First-principles data

Crystal, Symmetry, Functional, Calculated offset of the absorption onset above the band gap [eV], Direct absorption edge (α = 10 μm⁻¹) [eV], α_direct at λ = 589 nm [per μm], Maximum theoretical PV efficiency for a 0.5-micrometer-thick absorber (direct absorption only) [%]
Rb3P2Cl9, P-3m1, r2SCAN+rVV10 shifted to the HSE06 gap, 0.10, 2.94, 0.00, 9.4
C20H12AgN3O3, P-1, r2SCAN+rVV10 shifted to the HSE06 gap, 0.13, 3.24, 0.00, 4.2
IrMnZnO6, P-31c, r2SCAN+U shifted to the HSE06 gap, 0.11, 1.77, 27, 26.3
Ba2As2S5, Pca21, r2SCAN+rVV10 shifted to the HSE06 gap, 0.03, 2.40, 2.1, 21.3
MnPaReO6, P-31c, r2SCAN+U shifted to the HSE06 gap, 0.07, 1.58, 2.0, 19.7
BiCa4NSe, Cmcm, r2SCAN shifted to the HSE06 gap + spin-orbit coupling, 0.43, 2.39, 6.4, 19.9
CrNaRb2O4, P21, r2SCAN+U shifted to the HSE06 gap, 0.08, 2.55, 0.00, 4.2
UThNa2N4, P2/m, r2SCAN shifted to the HSE06 gap, 0.37, 3.17, 0.00, 8.3
CuGdBaTeSe2, Cmcm, r2SCAN+rVV10 shifted to the HSE06 gap, 0.78, 3.07, 0.35, 12.5
Bi2Rb8Se, Immm, r2SCAN shifted to the HSE06 gap + spin-orbit coupling, 0.27, 1.71, 23, 3.8
LaAuS2, Pnnm, r2SCAN+rVV10 shifted to the HSE06 gap, 0.07, 2.98, 0.00, 14.5
Ra2Rb2O3, C2/m, r2SCAN+rVV10 shifted to the HSE06 gap, 0.64, 2.94, 0.00, 10.8